Calculated properties

Calculations on Ni<sub>2</sub>AsBi [P-6m2] (ε<sub>biax</sub> = +0.75% in the (0001) plane) with PET-MAD-S 1.6 (machine-learned potential) yield a volume of 16.8 Å³ per atom.